According to GGA-PBEsol, Ge3Si13 (space group Cm) (+1.6% biaxial (001) strain at constant perpendicular cell length) has an electron effective mass m* of 0.26 m_e.
At the HSE06@PBE level, MgCdTe2 (space group I-42d) shows a calculated band gap of 2.34 eV.
At the GGA-PBE level, K5NaSe3 (space group P-62m) shows an average volume per atom of 37.7 Å³/atom.
According to GGA-PBEsol, a sheet of ScSbSe2Te (+0.5% biaxial strain in its plane) has a strain energy E_s of 0.382 meV per atom and a mean normal membrane stress (tension positive) of 0.440 N/m.
According to r²SCAN, Ge-I has a lattice parameter a of 5.678 angstrom, a crystal density of 5.272 g/cc and an average distance from each atom to its closest neighbor of 2.458 angstrom. In the lab, Ge (Fd-3m) shows a = 5.646 Å (diamond, 300 K) and a density of 5.32 g/cm³ (α).
At the PET-OMat-S (machine-learned potential) level, Zr2Co2PSb (space group R3m) (remark: without LO-TO splitting) shows a highest optical phonon frequency at Γ of 290 cm⁻¹.
At the GFN1-xTB (tight binding) level, TiO2(B) (space group C2/m) (+1.5% equibiaxial strain in (001)) shows a strain energy E_s of 4.197 meV per atom and a ⟨σ_∥⟩ (tension positive) of 4.105 GPa.
According to GGA-PBEsol, MgCdZn2S4 (space group P3m1) (-2% equibiaxial strain in (0001)) has a low-frequency dielectric constant of 8.5.
According to GGA-PBEsol, B4 ZnO has a bulk elastic modulus of 146 GPa. Experiment gives it a bulk modulus of 143 GPa (hexagonal, polycrystal, 293 K).
At the HSE06@PBE level, MgZn2HgSe4 (space group Pmm2) (-0.5% equibiaxial strain in (001)) shows a calculated direct gap E_g,dir of 1.526 eV.
According to WC, GaSbO4 (space group P3121) (on the lattice of GaAsO4) has a calculated direct gap E_g,dir of 2.017 eV.
At the PET-MAD-S 1.6 (machine-learned potential) level, Sn4C3Ge (space group Amm2) shows an average volume per atom of 18.9 Å³/atom.